Calculated properties

| Crystal | Functional | Remark | Rh–F distance in the transition state, breaking bond [Å] | Al···F distance in the TS geometry (bond making) [Å] | Modulus of the imaginary harmonic frequency of the transition structure on a rigid slab [cm⁻¹] | Bader charge on the adsorbate in the transition state (net) [e] |
|---|---|---|---|---|---|---|
| the reaction Al(CH3CH(CH2)CH3)2* + RhF6* → Al(CH3CH(CH2)CH3)2F* + RhF5* on Al/Rh-terminated RhAl(110) | rev-vdW-DF2 | further bonds break past the saddle | 2.67 | 3.02 | 86 | -1.80 |